Calculations on trigonal Al3CuNi in P3m1, no. 156 with EAM (force field) yield a V/N of 15.9 A^3/atom.